First-principles data

r2SCAN+rVV10 run on Mo₇Ti in P4/mmm, -2% (001) biaxial strain finished: electronic density of states near the Fermi level (within about 0.2 eV) = 0.473 states/eV per atom, energy relative to the unstrained structure = 20.63 meV/atom, mean in-plane stress σ_∥ (positive = tensile) = -11.07 GPa
r2SCAN+rVV10 run on Sn₃TeSe₅ in R3, +0.75% (0001) biaxial strain finished: energy relative to the unstrained structure = 1.137 meV/atom, mean in-plane stress σ_∥ (positive = tensile) = 0.868 GPa